Computed values

Crystal; Case; Functional; Remark; Result
a-Si3N4 with an areal density of 4.3 per nm² for NH2 and 4.3 per nm² for NH; "reaction N-H* + HfCp(NMe2)3 → N-Hf(C5H5)(NMe2)2* + HNMe2 (HfCp(NMe2)3 = (cyclopentadienyl)tris(dimethylamido)hafnium) at a full inhibitor layer of butylamine (bound by BuNH2 → C4H11N*; 1.7 per nm²), A = 1.16 nm², P = 10 Pa"; transition-state theory on rev-vdW-DF2//r²SCAN+rVV10; "not checked against measurements; an unconfirmed saddle; its edge-sharing tetrahedra may be unusually reactive; one patch of a glass that a learned potential made; the slab has a lower form; with estimated vibrations"; log10 k_fwd (k_fwd in s⁻¹, adsorbed reactant) at 250 °C -0.5
dehydrated a-SiO2 (1.4 free OH nm⁻², strained and exposed Si); reaction Si3H8 → SiH2(SiH3)* + SiH3* (opening one of the surface's Si-O bonds), A = 1.45 nm², P = 10 Pa; transition-state theory on optB88-vdW//r²SCAN+rVV10; "r2SCAN+rVV10 missed its lab check on sticking probabilities; one patch of a glass that a learned potential made; the slab has a lower form; with estimated vibrations"; log10 k_fwd (k_fwd in s⁻¹, adsorbed reactant) at 250 °C 0.2
W(110) (clean surface); "reaction Hf(MeCp)2Me(OMe) → Hf(MeCp)2(OMe)* + Me* (Hf(MeCp)2Me(OMe) = methoxo(methyl)bis(methylcyclopentadienyl)hafnium) at a full inhibitor layer of trimethoxy(propyl)silane (bound by Si(nPr)(OMe)3 → SiC5H13O2* + CH2O* + ½ H2; 2.0 per nm²), A = 1.48 nm², P = 10 Pa"; transition-state theory on optB88-vdW//r²SCAN+rVV10; "not checked against measurements; an unconfirmed saddle; the inhibitors move aside, over an unknown barrier; with estimated vibrations"; log10 k_fwd (k_fwd in s⁻¹, adsorbed reactant) at 250 °C -8.9
amorphous Al2O3 surface bearing 7.2 OH groups per nm²; "reaction O-H* + MoCl5 → O-MoCl4* + HCl at a full inhibitor layer of CF3C2H4SH (bound by CF3C2H4SH + OH* → C3H4SF3* + H2O; 2.7 per nm²), less one molecule per cell,, A = 1.11 nm², P = 10 Pa"; transition-state theory on HSE06-D3(BJ)//r²SCAN+rVV10; "not checked against measurements; an unconfirmed saddle; its electronic state is in doubt; one patch of a glass that a learned potential made; the slab has a lower form; with estimated vibrations"; log10 k_fwd (k_fwd in s⁻¹, adsorbed reactant) at 400 °C 1.3
amorphous HfO2 surface bearing 6.7 OH groups per nm²; "reaction O-H* + HfCl4 → O-HfCl3* + HCl at a full inhibitor layer of trimethoxy(propyl)silane (bound by Si(nPr)(OMe)3 + H* → SiC5H13O2* + CH4O; 2.5 per nm²), A = 1.19 nm², P = 10 Pa"; transition-state theory on rev-vdW-DF2//r²SCAN+rVV10; "not checked against measurements; from a constrained structure, not a true saddle; one patch of a glass that a learned potential made; the true top may be higher; with estimated vibrations"; log10 k_fwd (k_fwd in s⁻¹, adsorbed reactant) at 250 °C -2.8
bare Mo(110); "reaction MoO2Cl2 → MoO2Cl* + Cl* at a full inhibitor layer of acetylacetone (enol) (bound by Hacac → C5H7O2* + ½ H2; 3.3 per nm²), 1.54 nm² cell, gas at 10 Pa"; transition-state theory on optB88-vdW//r²SCAN+rVV10; "not checked against measurements; an unconfirmed saddle; the adsorbed precursor is ionized, so this holds only at about one per cell; with estimated vibrations"; log10 k_fwd (k_fwd in s⁻¹, adsorbed reactant) at 400 °C 1.2
Cu(111) (clean surface); "reaction [C4H9S]* + Ru(tmm)(CO)3 → [C4H9S]Ru(tmm)(CO)2* + CO (Ru(tmm)(CO)3 = tricarbonyl(trimethylenemethane)ruthenium) at a full inhibitor layer of butanethiol (bound by BuSH → C4H9S* + ½ H2; 6.1 per nm²), A = 1.48 nm², P = 10 Pa"; transition-state theory on optB88-vdW//r²SCAN+rVV10; "not checked against measurements; from a constrained structure, not a true saddle; with estimated vibrations"; log10 k_fwd (k_fwd in s⁻¹, adsorbed reactant) at 250 °C -59.0
Ru(0001) (clean surface); "reaction Ru(tmm)(CO)3 → Ru(tmm)(CO)2* + CO* (Ru(tmm)(CO)3 = tricarbonyl(trimethylenemethane)ruthenium) at a full inhibitor layer of CF3COOH (bound by CF3COOH → C2O2F3* + ½ H2; 6.3 per nm²), A = 1.57 nm², P = 10 Pa"; transition-state theory on rev-vdW-DF2//r²SCAN+rVV10; "not checked against measurements; a structure isn't fully relaxed; a surface atom is drawn up, over an unknown barrier; from a constrained structure, not a true saddle; its electronic state is in doubt; other bonds change too; the inhibitors move aside, over an unknown barrier; the top may be a constrained point on the way into the layer; with estimated vibrations"; log10 k_fwd (k_fwd in s⁻¹, adsorbed reactant) at 250 °C -46.5
TiN(100) (clean surface); "reaction MoO2Cl2 → MoO2Cl* + Cl* at a full inhibitor layer of hexanethiol (bound by HexSH → C6H13S* + ½ H2; 5.6 per nm²), A = 1.78 nm², P = 10 Pa"; transition-state theory on rev-vdW-DF2//r²SCAN+rVV10; "not checked against measurements; from a constrained structure, not a true saddle; its electronic state is in doubt; the inhibitors move aside, over an unknown barrier; the top may be a constrained point on the way into the layer; with estimated vibrations"; log10 k_fwd (k_fwd in s⁻¹, adsorbed reactant) at 400 °C -4.7